In experiments on GeLi2PbS4 (I-42m), the band gap is 2.41 eV (tetragonal). With an optimally tuned hybrid with spin-orbit coupling, we obtain for GeLi2PbS4 (I-42m) a calculated VBM–CBM gap of 2.44 eV.
Calculations on Ag2GeHgS3Te (P1) with G0W0 with spin-orbit coupling yield a calculated VBM–CBM gap of 1.46 eV.
Calculations on CuGd3O6 (P-1) with DFT-HSE06 yield a calculated VBM–CBM gap of 2.20 eV.
With DFT-r2SCAN, we obtain for O4Sc2Sr (Cmcm) a calculated VBM–CBM gap of 3.32 eV.